Calculated properties

a mean-field microkinetic model on RPBE//rev-vdW-DF2 (worse than guessing on published processes) predicts that [RhCl(CO)2]2 + CH3OH thermal ALD of Rh on an Rh(111) substrate (doses: 10 Pa for 2 s then 100 Pa for 10 s, with 5 s purges) (remark: this model missed its lab check; the model has no sink for the precursor's carbon, so any that stays limits growth; no growth of Rh; that may be false, as this functional puts deposition too far uphill) has a net growth per cycle (GPC) of Rh at 100 °C of 0.00 atoms/nm².